Calculated properties

formula; system; theory; d(Si–H) at the TS (bond cleaved) [Å]; lower bound on the magnitude of the imaginary frequency at the transition state [cm^-1]
clean Co(0001); "reaction SiH3* → SiH2* + H* (further dissociation; following SiH4 → SiH3* + H*; the grafted Si is bonded to three Co of the surface), 0.84 nm² surface cell"; r²SCAN+rVV10; 1.98; 491